## Ru (elemental ruthenium) in P63/mmc, rhodium atoms randomly occupying ruthenium lattice sites, 25.0 per 100 lattice sites, atoms at rest, averaged over directions
LDA + Kubo-Greenwood on PBEsol geometries results
ρ_res: 10.1 micro-ohm cm
ρ_res/c (c = defect concentration): 0.40 μΩ cm per % of sites

## Al3Sc (scandium trialuminide) in Pm-3m, rhenium atoms randomly occupying aluminum lattice sites, 2.9 per 100 lattice sites, or 4% of the Al sites, atoms at rest, averaged over directions
LDA + Kubo-Greenwood on PBEsol geometries results
ρ_res: 72.4 micro-ohm cm
ρ_res/c (c = defect concentration): 25 μΩ cm per % of sites